rhombohedral erbium scandium oxide ErSc$_3$O$_6$ in R3, no. 146 by r2SCAN -> static relative permittivity 17.9
tetragonal intermetallic TlPb$_2$Bi in P4/mmm, no. 123 by r2SCAN+rVV10 -> magnetization M 0.00 Bohr magnetons per atom
hexagonal lithium barium phosphide LiBaP in P$\bar{6}$m2, no. 187 by an independent-particle absorption spectrum (r2SCAN, shifted to HSE06's gap) -> absorption onset (α = 1 μm⁻¹) 1.39 eV, high-frequency dielectric constant ε$_∞$ in the independent-particle approximation 7.68, variation of the optical absorption onset with polarisation 0.77 eV, calculated optical absorption edge minus bandgap 0.02 eV
monoclinic PdSeS in P2$_1$/c, no. 14 by r2SCAN+rVV10 -> magnetization M 0.00 Bohr magnetons per atom